r²SCAN run on ScTi2B6 [P6/mmm] finished: mean imaginary part of the interband dielectric function from 800 to 2500 nm = 12
r²SCAN run on Ti9Zn2Al [P4/mmm] finished: mean imaginary part of the interband dielectric function from 800 to 2500 nm = 50
r²SCAN run on La2Pd6Zn [P-3m1] finished: mean imaginary part of the interband dielectric function from 800 to 2500 nm = 18
r²SCAN run on W3BC [Cmcm] finished: mean imaginary part of the interband dielectric function from 800 to 2500 nm = 50